First-principles data

Formula; Space group; Theory; Result
Ag1 Cd1 Cr4 Se8; F-43m; r2SCAN; "magnetisation 0.42 T; spin polarisation at Fermi level 58 %"
B1 Rh6 Th2; Fm-3m; r2SCAN; volume 16.1 Å³ per atom
Ag1 Ir1 La3; Pnma; r2SCAN; "nearest neighbours (La–Ir) 2.64 Å; nearest neighbours (La–Ag) 3.30 Å"
Ag1 Ba1 Cd2; Cmcm; r2SCAN; "interband ε2 (0.5 eV) 51; interband ε2 (0.75 eV) 32; interband ε2 (1 eV) 34; interband ε2 (1.25 eV) 31; interband ε2 (1.5 eV) 22; interband ε2 (2 eV) 16"
Rb4 Se8 U1 Y3; R-3m; r2SCAN+rVV10; "hole mass (in the ab plane) 1.1 m_e; hole mass (along c) 47 m_e"
Pd1 Rh1 Te1; P21/m; r2SCAN; "field gradient Vzz (Pd) -2.78 ×10²¹ V/m²; field gradient's asymmetry (Pd) 0.10; quadrupole coupling size (Pd) 44.3 MHz; highest NQR line (Pd) 13.3 MHz; field gradient Vzz (Rh) 2.37 ×10²¹ V/m²; field gradient's asymmetry (Rh) 0.15"
Au5 Pd2 Zn5; C2/m; r2SCAN; "mean Bader charge (Pd) -0.23 e; mean Bader charge (Au) -0.48 e; mean Bader charge (Zn) 0.57 e"
Cu1 Mg1 Rh1 Zn1; F-43m; r2SCAN; "absorption of a small sphere in water (400 to 700 nm) 26 μm²/μm³; absorption of a small sphere in water (700 to 1350 nm) 5.6 μm²/μm³"